Calculated properties

crystal; symmetry; case; functional; result
Ca3AlN3; P21/c; at T = 300 K; r2SCAN; "frequency below which heat is carried (50%) 73 cm-1; frequency below which heat is carried (90%) 238 cm-1"
Na2ZnSi2O6; Fdd2; at T = 300 K; r2SCAN; "cubic forces at classical thermal displacements percent of harmonic 16; four phonon percent of heat carrying phonons scattering 19; tunnelling percent of conductivity 22"